BiCr2FeO8 in P-3m1, trigonal
functional: r2SCAN meta-GGA
maximum atom-resolved spin moment: 3.710 Bohr magnetons

SSeSn2 in Amm2, orthorhombic
functional: rev-vdW-DF2
direction-averaged hole mass mh (harmonic mean): 0.095 m0

Ga2Hf6Re in P-62m, hexagonal
functional: r2SCAN meta-GGA
N(E) within ~0.2 eV of EF: 0.955 states/eV per atom

TaW6Mo in R-3m, +6.75% shear strain between [0001] and [1-100]
functional: r2SCAN meta-GGA
average nearest-neighbor distance: 2.725 angstrom
shortest W–neighbor distance in the first coordination shell: 2.723 angstrom
longest W–X distance (X = first-shell neighbor): 2.831 angstrom

Ti2NbVSi8 in Pmm2
functional: DFT-LDA
theoretical band gap: 0.0 eV

GaAlP2 in Ima2
functional: DFT (PBE)
enthalpy of formation: -0.5 eV per atom

TaNb7C4N4 in C2, +0.8% biaxial strain in the (001) plane
functional: MACE-MPA-0 (machine-learned potential)
strain energy: 1.611 meV/atom
avg. in-plane stress (+ = tension): 2.798 GPa

La4AgHgCu2Sb8 in I-42m, -3% uniaxial strain along [001]
functional: PBE+D3(BJ)
theoretical band gap: 0.0 eV

CaAl2TiO6 in P4/mmm
functional: rigid-ion Morse (force field)
minimum optical phonon frequency ω_min at the Γ point (imaginary modes negative): -244.1 cm⁻¹

In2SeTe, two-dimensional (2D) nanosheet
functional: DFT (PBEsol)
theoretical smallest direct gap: 1.446 eV

chalcopyrite CuGaSe2 in I-42d
functional: r2SCAN+D3(BJ)
remark: without LO-TO splitting
top zone-centre optical mode: 251 cm⁻¹
experimental value: highest zone-centre phonon 273 cm⁻¹ (chalcopyrite, single crystal, E mode, Raman)

HfS2Se2V, two-dimensional (2D) nanosheet
functional: PW91
theoretical band gap: 0.0 eV